Computed values

| Compound | System | Functional | Remark | Shortest edge of the pseudocubic cell [Å] | Middle edge of the pseudocubic cell [Å] | Longest edge of the pseudocubic cell [Å] |
|---|---|---|---|---|---|---|
| Ca-substituted m-phase Hf0.25Zr0.75O2 (P21/c) with a Ca cation fraction of 3.12% and a compensating O-vacancy fraction of 1.56% | zero pressure, one Zr24Hf7CaO63 SQS | DFT (r2SCAN) | not checked against measurements | 5.156 | 5.218 | 5.332 |